Compound & Theory & Result \\
\hline
CC(O)O adsorbed on the Ir(211) surface & rev-vdW-DF2 & nearest-neighbour C_ads–Ir_surf distance 1.99 Å; nearest-neighbour O_ads–Ir_surf distance 2.14 Å; r(C–C) within the adsorbate 1.48 Å; longest C-O bond length in the adsorbate 1.41 Å \\
CH2NC adsorbed on Al/Ir-terminated IrAl(110) & rev-vdW-DF2 & nearest-neighbour C_ads–Ir_surf distance 1.92 Å; nearest-neighbour C_ads–Al_surf distance 2.54 Å; longest C-N bond length in the adsorbate 1.46 Å; intra-adsorbate C–H bond length 1.10 Å \\